{"compound": "Ca1 In2", "space_group": "P6₃/mmc", "system": "biaxial ε∥ = -2.4%, (0001) plane", "method": "MACE-MPA-0 (machine-learned potential)", "energy relative to the unstrained cell [meV/atom]": 9.507, "mean in-plane stress, positive in tension [GPa]": -2.487}
{"compound": "Hf2 N5 Nb1 Zr2", "space_group": "R3m", "system": "biaxial ε∥ = -1.5%, (0001) plane", "method": "DFT (PBE)", "strain normal to the (0001) plane [%]": 1.374}